tetragonal Mg2PdZn (P4/mmm) was studied in PBE, where its formation energy equals -0.43 eV per atom.